## TiMnCoGe (F-43m)
WC results
remark: doubtful: it includes the strain energy of another functional's geometry
enthalpy of formation: -0.46 eV per atom

## Hf₂O, film, in (001) orientation,, about 8 Å thick, with Zr for the outermost Hf
DFT (PBEsol) results
E_vac − EF: 3.25 eV

## MoCo8 (I4/mmm)
DFT (PBEsol) results
elastic constant C13: 204.8 GPa
elastic constant C33: 350.2 GPa
elastic constant C44: 175.4 GPa
maximum site-projected spin moment: 1.287 Bohr magnetons
Poisson's ratio (Voigt–Reuss–Hill average): 0.289
speed of sound (longitudinal, polycrystalline): 6.506 km/s

## V₆WO₁₂ (R3̄), neutral antisite W on the vanadium sublattice, 38-atom cell
HSE06 hybrid DFT results
N(E) within ~0.4 eV of EF: 0.005 states/eV per atom
M_tot per cell: 23 Bohr magnetons
maximum site-projected spin moment: 1.677 Bohr magnetons

## Al8P7As (Amm2), Hg substituting for Al (site 6 of 6), 1 in 16
DFT (PBEsol) results
remark: doubtful
M_tot per cell: 0.084 Bohr magnetons
maximum site-projected spin moment: 0.019 Bohr magnetons

## YMoN₃ (010) surface (Ama2), 14.4 Å film
r2SCAN meta-GGA results
surface energy γ: 1.03 J/m2

## Ta₂CoSi₂ (C2/m)
r2SCAN meta-GGA results
lattice parameter a: 9.606 angstrom
cell parameter along the b axis: 3.659 angstrom
unit cell dimension c: 9.023 angstrom
mass density: 11.40 g/cm^3
average nearest-neighbor distance: 2.366 angstrom
angle β between the conventional lattice vectors a and c: 118.8 °

## NbSi₃C₄ (Pm)
r2SCAN meta-GGA results
N(E) within ~0.4 eV of EF: 0.187 states/eV per atom